Simulation summary

| compound | symmetry | theory | calculated lowest direct bandgap [eV] |
|---|---|---|---|
| KMgAs | F-43m | HSE06 hybrid DFT | 1.35 |
| ZnSO4 | I-4 | HSE06 hybrid DFT | 7.23 |
| beta-Li2ZrCl6 | C2/m | HSE06 hybrid DFT | 4.87 |
| PtHfSe2S2 | P2/m | HSE06 hybrid DFT | 1.57 |